- CoIrMn$_6$ (P-6m2, #187), neutral Co-on-Mn antisite defect ($\mathrm{Co_{Mn}}$) (site 2 of 2), simulation box of 24 atoms: optB88-vdW density of states within about 0.4 eV of the Fermi level 1.111 states/eV per atom
- AgAl$_4$Cu$_2$ (R-3m, #166), (10-11) surface, 12.0 Å thick: SG4 (remark: doubtful: it includes the strain energy of another functional's geometry) surface energy 1.31 J/m2